First-principles data

gaseous Sr(C5Me5)2 by PBE0-D3(BJ) -> shortest centre–ligand Sr–C bond length 2.748 Å, upper end of the range of central Sr to ligand C distances 2.753 Å, IAO partial charge of the central Sr atom 1.92 e, q(Sr) of the central atom from Bader analysis 1.49 e
gaseous Sr(allyl)⁺, singlet, cation of: (allyl)strontium by ωB97X-D3(BJ) -> minimum center–ligand bond length r(Sr–C) 2.545 Å, maximum centre-to-ligand Sr–C distance 2.617 Å